First-principles data

When ScOsIr6 (Fm-3m) (wavelength: 633, thickness: 10) is calculated with PBEsol, the mean absorption of a small sphere in water from 400 to 700 nm is 9.8 μm² per μm³, the mean absorption of a small sphere in water from 700 to 1350 nm is 2.7 μm² per μm³ and the mean ε2 of the transitions between bands from 800 to 2500 nm is 64.9.